DFT-HSE06 predicts that Na2UF8 (I4/mmm) (+3.6% biaxial strain in the (001) plane, other dimensions held) has a calculated minimum direct band gap of 4.884 eV, an energy relative to the unstrained structure of 4.647 meV/atom and a ⟨σ∥⟩ (tension positive) of 1.230 GPa.